Simulation summary

Calculations on Re₄Mo₃Al₄NaO₂₇ (No. 26) with r²SCAN yield a modulus of rigidity of 74 GPa and a modulus of elasticity of 182 GPa.
Calculations on a (001) slab of Au₂SbAsTe₂ (No. 4) with r2SCAN+rVV10 yield an ionization energy of 4.99 eV.
Calculations on Pt₂PdP₆ (No. 58) with r2SCAN+rVV10 yield a magnetic moment per atom of 0.00 μB per atom.
With AMSET without the carriers' screening of phonons (r2SCAN's bands fitted to HSE06's, with spin-orbit coupling), we obtain for Cu2SiTe3 (Cc) (temperature: 900, bands: hse06, carriers: electrons, doping: 19) a 1/τ_POP (electrons, pure crystal, 900 K) of 37.3 per ps and an AMSET-predicted Seebeck coefficient α at 900 K for 10¹⁹ cm⁻³ electron doping of -421 μV K⁻¹.
With r²SCAN, we obtain for Bi₂PtNbHf₄ (No. 140) a theoretical density of 14.02 g/cm³, a signed distance to the hull of all other phases (positive above) of 42 meV atom⁻¹, an energy of cohesion of 5.71 eV per atom and a density of states at the Fermi energy of 0.70 per eV per atom.
With PBEsol, we obtain for NbB₄ (No. 194) an average volume per atom of 8.7 Å3/atom.
Calculations on Ga₅La₃O₁₂ (No. 230) with HSE06 yield a theoretical direct gap Eg^dir of 4.77 eV and a theoretical band gap with SOC of 4.76 eV.
Calculations on InRh₃Ca₂ (No. 166) with r²SCAN yield an enthalpy of formation of -0.52 eV per atom.
Calculations on FeAcO₃ (No. 74) (element: O) with harmonic phonons in HSE06 (as a correction to r2SCAN's, with PBEsol+U's Born charges) yield a HSE06 frequency of the softest zone-centre optic mode (negative when imaginary) of 50 cm-1, a HSE06 highest zone-center phonon frequency without the non-analytical correction of 702 cm-1, a HSE06-calculated lowest vibrational frequency among modes that double the unit cell (negative for an unstable mode) of 14 cm-1, a minimum phonon frequency ω_min from the HSE06 hybrid functional (negative if imaginary, otherwise 0) of 0 cm-1, a HSE06 maximum phonon frequency ω_max of 702 cm-1 and a first moment of the normalized HSE06 phonon DOS of 294 cm-1.
With r²SCAN, we obtain for Ti₂K₂O₅ (No. 12) an average volume per atom of 15.6 Å3/atom.
Calculations on LaZnGa2AlP4O (P3m1) with HSE06 yield an enthalpy of formation of -1.15 eV per atom.
Calculations on VNbO₄ (No. 18) with r2SCANh yield a magnetic moment per atom of 0.00 μB per atom.
Calculations on Cr₂CaO₇ (No. 4) with r²SCAN yield a modulus of rigidity of 8 GPa and a modulus of elasticity of 21 GPa.
With rev-vdW-DF2, we obtain for As₈F₂Cl₁₈ (No. 2) an enthalpy of formation of -0.85 eV per atom.
With r2SCAN+U, we obtain for V₂SnTi₄O₁₅ (No. 15) a theoretical density of 4.61 g/cm³ and a signed distance to the hull of all other phases (positive above) of 38 meV atom⁻¹.
Calculations on Rb2MgSnTe4 (I-42m) with r2SCAN+rVV10 yield a bulk modulus of 20 GPa.
Calculations on GaGe₂Si₄As (No. 160) with r²SCAN yield a signed distance to the hull of all other phases (positive above) of 26 meV atom⁻¹.
With r²SCAN, we obtain for a (010) slab of TiZnDy₆O₁₂ (No. 8) a surface formation energy of 1.48 J m-2.
With r²SCAN, we obtain for AgTlSiP2 (C2/m) a theoretical density of 5.44 g/cm³, an energy of cohesion of 3.33 eV per atom and a density of states at the Fermi energy of 0.022 per eV per atom.
Calculations on Al₂Ru (No. 194) with HSE06+D3 yield a magnetic moment per atom of 0.00 μB per atom.
Calculations on chalcopyrite ZnSiP₂ (temperature: 300, grain: 20, mass of: Zn, mass: 28.0) with Boltzmann equation in r2SCAN, with Zn's mass set to 28 yield a Tr(κph)/3 at T = 300 K from the phonon Boltzmann equation at the r2SCAN level, with one atomic species assigned a different mass of 49.11 W/(m·K), a lattice thermal conductivity along the most conductive direction at 300 K (BTE, r2SCAN, atomic mass of one element changed) of 50.16 W/(m·K), a κ_lat along the lowest-conductivity axis (T = 300 K, BTE, r²SCAN, mass of one atomic species changed) of 48.59 W/(m·K), a r2SCAN-BTE phonon thermal conductivity anisotropy factor (highest/lowest direction) at 300 K after changing the atomic mass of one element of 1.03, a mean phonon thermal conductivity of the isotopically pure crystal at 300 K from the Boltzmann transport equation in r2SCAN, with the mass of one element altered of 50.76 W/(m·K) and an average phonon linewidth-to-frequency ratio at 300 K from the r2SCAN Boltzmann transport equation with the mass of one element modified of 0.45 %.
With an independent-particle absorption spectrum (r2SCAN+U+rVV10), we obtain for CuLuO₃ (No. 57) a photovoltaic efficiency limit for an absorber thickness of 30 nm of 13.2 %.
Calculations on K12WO6 (Im-3m) with r2SCAN, for the best-conducting or the mean polarisation (remark: above a zero of ε1 at 0.64 eV that is too damped to count) yield a lowest plasmon resonance energy (max-conductivity or avg. polarization) of 1.87 eV.
With DD-RSH-CAM with spin-orbit coupling, we obtain for Al₂CuSi₂As₅ (No. 5) a theoretical Eg^dir − Eg (DD-RSH-CAM) of 0.20 eV.
With r2SCANh, we obtain for LaAsS₃ (No. 33) a theoretical direct gap Eg^dir of 1.94 eV, a theoretical band gap with SOC of 1.88 eV, a theoretical density of 4.30 g/cm³ and a signed distance to the hull of all other phases (positive above) of 45 meV atom⁻¹.
Calculations on TaTi₃S₆ (No. 148) with isotropic Eliashberg theory in r2SCAN yield a Tc obtained from the isotropic Eliashberg equations with the r²SCAN functional of 7.2 K.
Measurements on VB (Cmcm) find a density of 5.44 g/cm³ (CrB type, pycnometry). Calculations on CrB-type VB with r²SCAN yield a theoretical density of 5.72 g/cm³, a signed distance to the hull of all other phases (positive above) of -56 meV atom⁻¹, an energy of cohesion of 6.35 eV per atom and a density of states at the Fermi energy of 0.28 per eV per atom.
With r²SCAN, we obtain for ordered LiCu₂Ge₀.₅Si₀.₅ (No. 123) a width of the transparency window above the lowest plasmon of 0.00 eV, a width of the photon-energy interval showing hyperbolic behaviour of 0.00 eV, a chroma √(a*² + b*²) of 44, a lightness L* of 57, a CIE a* of 39 and a color coordinate b* of -20.
Calculations on Ge6Sb3As (Pm) with r2SCAN+rVV10 yield a bulk modulus of 39 GPa.
Calculations on BeRb₄P₂ (No. 166) with r2SCAN-L yield an average absolute chemical shielding of phosphorus-31 of 439 ppm and a site-to-site spread in the nuclear shielding of phosphorus-31 of 0 ppm.
Calculations on MgSnP2 (I-42d) with TASK yield a theoretical TASK lowest direct band gap minus fundamental band gap of 0.11 eV.
With r²SCAN, we obtain for PtMg₂H (No. 140) an enthalpy of formation of -0.54 eV per atom.